compound & symmetry & measured & functional & remark & result \\
\hline
K$_6$PaO$_6$ & #148 & - & HSE06 hybrid DFT & - & theoretical least direct gap 0.77 eV \\
orthorhombic barium diiodide & - & - & HSE06 hybrid DFT & - & theoretical least direct gap 4.19 eV; theoretical band gap with spin-orbit coupling 3.84 eV; theoretical least direct gap with spin-orbit coupling 3.84 eV \\
sillenite Bi$_{12}$TiO$_{20}$ & - & band gap 3.1 eV (sillenite, single crystal) & GW (G0W0@r2SCAN) & - & theoretical least direct gap 4.13 eV; quasiparticle weight at valence top 0.76; quasiparticle weight at conduction bottom 0.82; theoretical band gap with spin-orbit coupling 3.42 eV; theoretical least direct gap with spin-orbit coupling 3.74 eV \\
SiP$_2$O$_7$ (silicon diphosphate) & #176 & - & r2SCAN meta-GGA & - & theoretical least direct gap 6.99 eV \\
argyrodite-type Ag$_8$TiS$_6$ & - & - & HSE06 hybrid DFT & - & theoretical least direct gap 1.53 eV; theoretical band gap with spin-orbit coupling 1.48 eV \\
SrY$_2$Si$_3$O$_{10}$ & #11 & - & r2SCAN meta-GGA & - & theoretical least direct gap 5.51 eV \\
ZnFeF$_5$ & #2 & - & r2SCAN+U & - & theoretical least direct gap 3.13 eV \\
CaAg2V4O12 & P4/nbm & - & HSE06 hybrid DFT & - & theoretical least direct gap 3.12 eV; theoretical band gap with spin-orbit coupling 3.09 eV \\
C$_{10}$H$_{16}$Cl$_2$N$_4$O$_8$ & #2 & - & HSE06 hybrid DFT & - & theoretical least direct gap 6.06 eV; theoretical band gap with spin-orbit coupling 6.00 eV \\
La$_2$MgCrO$_6$ & #12 & - & HSE06 hybrid DFT & - & theoretical least direct gap 2.35 eV \\
HgCdS2 & R-3m & - & HSE06 hybrid DFT & - & theoretical least direct gap 1.83 eV; theoretical band gap with spin-orbit coupling 1.68 eV; theoretical least direct gap with spin-orbit coupling 1.83 eV \\
Bi$_2$CoTiO$_6$ & #6 & - & r2SCAN+U & - & theoretical least direct gap 1.90 eV; theoretical band gap with spin-orbit coupling 1.49 eV \\
RbKZnPb & #38 & - & HSE06 hybrid DFT & - & theoretical least direct gap 0.69 eV; theoretical band gap with spin-orbit coupling 0.47 eV; theoretical least direct gap with spin-orbit coupling 0.77 eV \\
Cd(OH)Br & P63mc & - & r2SCAN+rVV10 & - & theoretical least direct gap 2.15 eV \\
UTm$_{3}$K$_{3}$S$_{8}$ & #166 & - & HSE06 hybrid DFT & 4f levels left out & theoretical least direct gap 2.79 eV \\
Sr4SiP4 & P-43n & - & r2SCAN+rVV10 & - & theoretical least direct gap 1.59 eV \\
Na3BiSc2Se6 & C2/m & - & HSE06 hybrid DFT & - & theoretical least direct gap 3.15 eV; theoretical band gap with spin-orbit coupling 2.52 eV; theoretical least direct gap with spin-orbit coupling 2.56 eV \\
Zn$_3$Mn$_2$Si$_4$O$_{14}$ & #15 & - & HSE06 hybrid DFT & - & theoretical least direct gap 3.53 eV \\
SrSb$_2$Te$_4$ & #63 & - & HSE06 hybrid DFT & - & theoretical least direct gap 0.51 eV; theoretical band gap with spin-orbit coupling 0.09 eV; theoretical least direct gap with spin-orbit coupling 0.09 eV \\
NaAu$_2$PSe$_4$ & #23 & - & HSE06 hybrid DFT & - & theoretical least direct gap 1.62 eV; theoretical band gap with spin-orbit coupling 1.58 eV; theoretical least direct gap with spin-orbit coupling 1.58 eV \\
CsYTe$_4$ & #125 & - & HSE06 hybrid DFT & - & theoretical least direct gap 1.48 eV; theoretical band gap with spin-orbit coupling 0.65 eV; theoretical least direct gap with spin-orbit coupling 1.42 eV \\
TlIn$_4$I$_5$ & #166 & - & HSE06 hybrid DFT & - & theoretical least direct gap 1.68 eV; theoretical band gap with spin-orbit coupling 1.58 eV; theoretical least direct gap with spin-orbit coupling 1.58 eV \\
ZnMnGa$_4$Se$_8$ & #81 & - & HSE06 hybrid DFT & - & theoretical least direct gap 2.62 eV \\
Bi4SiSe7 & P-3m1 & - & HSE06 hybrid DFT & - & theoretical least direct gap 0.80 eV; theoretical band gap with spin-orbit coupling 0.22 eV; theoretical least direct gap with spin-orbit coupling 0.22 eV \\
CsBaSiO$_3$(OH) & #4 & - & r2SCAN meta-GGA & - & theoretical least direct gap 4.34 eV \\
CuBeGaSe$_3$ & #8 & - & HSE06 hybrid DFT & - & theoretical least direct gap 1.79 eV; theoretical band gap with spin-orbit coupling 1.79 eV \\
F & Cmce & - & HSE06 hybrid DFT & - & theoretical least direct gap 6.19 eV; theoretical band gap with spin-orbit coupling 6.19 eV \\
Cs2Cd3SiAs4 & C222 & - & HSE06 hybrid DFT & - & theoretical least direct gap 1.05 eV; theoretical band gap with spin-orbit coupling 0.99 eV \\
KCaGeBr5 & C2/c & - & HSE06 hybrid DFT & - & theoretical least direct gap 4.12 eV; theoretical band gap with spin-orbit coupling 4.03 eV \\
C15H18N2O & P-1 & - & HSE06 hybrid DFT & - & theoretical least direct gap 3.84 eV; theoretical band gap with spin-orbit coupling 3.80 eV \\
PbNpF$_6$ & #225 & - & HSE06 hybrid DFT & - & theoretical least direct gap 4.27 eV \\
Tl$_2$Mn$_2$TiSe$_4$ & #12 & - & HSE06 hybrid DFT & - & theoretical least direct gap 1.37 eV; theoretical band gap with spin-orbit coupling 1.22 eV \\